Computed values

1. Ba3InO4F (space group I4/mcm): r²SCAN atomic volume 18.1 Å3/atom
2. γ-PbGe4O9, +3.6% uniaxial strain along [100], other dimensions held: r²SCAN (remark: doubtful) direction-averaged hole mass mh (harmonic mean) 2.739 m_0
3. K4HgP2 (space group R-3m), +1% biaxial strain in the (11-20) plane: PBEsol strain energy Es 0.821 meV/atom, average in-plane stress (tensile positive) 0.393 GPa
4. LaPtAuGa2 (space group No. 129): MS-PBEl D(E) averaged from about 0.2 eV below to about 0.2 eV above EF 0.503 states/eV per atom